Computed values

## Ga1 In1 O4 Zn1 (space group P2/m), N_{O}–Li_{Zn} pair, Ga and Zn ordered in rows, charge +3, spin 1/2, on the O site with 2 Ga and 2 Zn at a mean 1.99 Å, about C1 symmetry, nucleus: In with 6 O at 2.08 to 2.24 Å, 3.05 Å from the atom with the most spin
PBEsol on HSE06 geometries results
CQ(¹¹⁵In): 149 MHz
site spin magnetisation (Voronoi-cell integration): 0.006 electrons

## bixbyite In2O3 (space group Ia-3), F_{i}–F_{i} pair, charge -1, spin 1/2, about C1 symmetry, nucleus: In with 6 O at 2.11 to 2.24 Å, 4.64 Å from the atom with the most spin
r2SCAN on HSE06 geometries results
remark: the sign means little, as η is near 1
CQ(¹¹⁵In): -97.2 MHz